Formula	Symmetry	Method	V/N [Å3/atom]
monoclinic BiFeInTe4	Pc	r2SCAN+rVV10	33.6
triclinic SnMoO5	P-1	r2SCAN+rVV10	11.7
monoclinic NiFeHTeO6	P21	r2SCAN+U	9.9
monoclinic LiMn8Al3B8	P2/m	r²SCAN	9.7
monoclinic Ag2CuSbO4	P21/c	r2SCAN+rVV10	12.4
triclinic Ni6CoMn8O23F	P1	HSE	9.3
orthorhombic GeTeS4	Pbca	r2SCAN+rVV10	24.5
CsRb3Cr3VCl12	R-3	r2SCAN+rVV10	24.6
monoclinic Tl2MoO6	P21/c	r²SCAN	13.5
triclinic Cs4NaPbNS3	P1	r²SCAN	36.4
monoclinic TiSiOF6	Cc	r2SCAN+rVV10	13.0
rhombohedral PbY2ZrO6	R3	r²SCAN	14.9